Simulation summary

With r²SCAN, we obtain for PSiTi4 (P4/mcc) a Fermi-level DOS projected onto Ti 3d orbitals (per eV per Ti atom) of 0.61, a Fermi-level DOS projected onto Si 3p orbitals (per eV per Si atom) of 0.058 and a Fermi-level DOS projected onto P 3p orbitals (per eV per P atom) of 0.051.
With r2SCAN+rVV10, we obtain for K3Ag2Br7 (potassium silver bromide) (I4/mmm) a Fermi-level DOS projected onto Ag 4d orbitals (per eV per Ag atom) of 0.29 and a Fermi-level DOS projected onto Br 4p orbitals (per eV per Br atom) of 0.21.
With r²SCAN, we obtain for La3Pt4Ge4 (lanthanum platinum germanide) (Immm) a Fermi-level DOS projected onto La 5d orbitals (per eV per La atom) of 0.77, a Fermi-level DOS projected onto La 4f orbitals (per eV per La atom) of 0.088, a Fermi-level DOS projected onto Pt 5d orbitals (per eV per Pt atom) of 0.37, a Fermi-level DOS projected onto Ge 4s orbitals (per eV per Ge atom) of 0.033 and a Fermi-level DOS projected onto Ge 4p orbitals (per eV per Ge atom) of 0.46.
With r²SCAN, we obtain for intermetallic MgNiPdSn (F-43m) a Fermi-level DOS projected onto Ni 3d orbitals (per eV per Ni atom) of 0.63, a Fermi-level DOS projected onto Pd 4d orbitals (per eV per Pd atom) of 0.22, a Fermi-level DOS projected onto Sn 5s orbitals (per eV per Sn atom) of 0.066 and a Fermi-level DOS projected onto Sn 5p orbitals (per eV per Sn atom) of 0.48.
With r²SCAN, we obtain for intermetallic ErCuIn (P-62m) a Fermi-level DOS projected onto Er 5d orbitals (per eV per Er atom) of 0.53, a Fermi-level DOS projected onto Cu 3d orbitals (per eV per Cu atom) of 0.059, a Fermi-level DOS projected onto In 5s orbitals (per eV per In atom) of 0.019 and a Fermi-level DOS projected onto In 5p orbitals (per eV per In atom) of 0.26.
With r²SCAN, we obtain for PuAsOSe2 (Pccm) a Fermi-level DOS projected onto Pu 6d orbitals (per eV per Pu atom) of 0.057, a Fermi-level DOS projected onto Pu 5f orbitals (per eV per Pu atom) of 1.74, a Fermi-level DOS projected onto As 4s orbitals (per eV per As atom) of 0.014, a Fermi-level DOS projected onto As 4p orbitals (per eV per As atom) of 0.33, a Fermi-level DOS projected onto O 2p orbitals (per eV per O atom) of 0.064 and a Fermi-level DOS projected onto Se 4p orbitals (per eV per Se atom) of 0.11.
With r²SCAN, we obtain for Sc4SnSiN (Cmcm) a Fermi-level DOS projected onto Sc 3d orbitals (per eV per Sc atom) of 1.16, a Fermi-level DOS projected onto Sn 5s orbitals (per eV per Sn atom) of 0.009, a Fermi-level DOS projected onto Sn 5p orbitals (per eV per Sn atom) of 0.11, a Fermi-level DOS projected onto Si 3p orbitals (per eV per Si atom) of 0.12 and a Fermi-level DOS projected onto N 2p orbitals (per eV per N atom) of 0.050.
With r²SCAN, we obtain for intermetallic Au2GaBi2 (C2/m) a Fermi-level DOS projected onto Au 5d orbitals (per eV per Au atom) of 0.10, a Fermi-level DOS projected onto Ga 4s orbitals (per eV per Ga atom) of 0.11, a Fermi-level DOS projected onto Ga 4p orbitals (per eV per Ga atom) of 0.28, a Fermi-level DOS projected onto Bi 6s orbitals (per eV per Bi atom) of 0.025 and a Fermi-level DOS projected onto Bi 6p orbitals (per eV per Bi atom) of 0.55.
Calculations on FePt (I41/amd) with r²SCAN yield a Fermi-level DOS projected onto Fe 3d orbitals (per eV per Fe atom) of 1.00 and a Fermi-level DOS projected onto Pt 5d orbitals (per eV per Pt atom) of 0.25.
Calculations on K2O12Te3U (R-3m) with r²SCAN yield a Fermi-level DOS projected onto U 6d orbitals (per eV per U atom) of 0.040, a Fermi-level DOS projected onto U 5f orbitals (per eV per U atom) of 0.34, a Fermi-level DOS projected onto Te 5s orbitals (per eV per Te atom) of 0.15, a Fermi-level DOS projected onto Te 5p orbitals (per eV per Te atom) of 0.016 and a Fermi-level DOS projected onto O 2p orbitals (per eV per O atom) of 0.046.
With r²SCAN, we obtain for Zr2Ru5AlB2 (zirconium ruthenium aluminum boride) (P4/mbm) a Fermi-level DOS projected onto Zr 4d orbitals (per eV per Zr atom) of 0.37, a Fermi-level DOS projected onto Ru 4d orbitals (per eV per Ru atom) of 0.76, a Fermi-level DOS projected onto Al 3p orbitals (per eV per Al atom) of 0.18 and a Fermi-level DOS projected onto B 2p orbitals (per eV per B atom) of 0.098.
Calculations on WPt6Ga (P4/mmm) with r²SCAN yield a Fermi-level DOS projected onto W 5d orbitals (per eV per W atom) of 1.67, a Fermi-level DOS projected onto Pt 5d orbitals (per eV per Pt atom) of 0.40, a Fermi-level DOS projected onto Ga 4s orbitals (per eV per Ga atom) of 0.025 and a Fermi-level DOS projected onto Ga 4p orbitals (per eV per Ga atom) of 0.32.
Calculations on YNiSi3 (yttrium nickel silicide) (I4mm) with r²SCAN yield a Fermi-level DOS projected onto Y 4d orbitals (per eV per Y atom) of 0.27, a Fermi-level DOS projected onto Ni 3d orbitals (per eV per Ni atom) of 0.18 and a Fermi-level DOS projected onto Si 3p orbitals (per eV per Si atom) of 0.16.
Calculations on SrRh3B2 (strontium rhodium boride) (P6/mmm) with r²SCAN yield a Fermi-level DOS projected onto Sr 4d orbitals (per eV per Sr atom) of 0.099, a Fermi-level DOS projected onto Rh 4d orbitals (per eV per Rh atom) of 0.23 and a Fermi-level DOS projected onto B 2p orbitals (per eV per B atom) of 0.13.
Calculations on As3La6P2Sb (C2/m) with r2SCAN+rVV10 yield a Fermi-level DOS projected onto P 3p orbitals (per eV per P atom) of 0.018.
Calculations on Cs2Hg3CdF12 (cesium mercury cadmium fluoride) (R-3m) with r²SCAN yield a Fermi-level DOS projected onto Hg 5d orbitals (per eV per Hg atom) of 0.45, a Fermi-level DOS projected onto Cd 4d orbitals (per eV per Cd atom) of 0.077 and a Fermi-level DOS projected onto F 2p orbitals (per eV per F atom) of 0.23.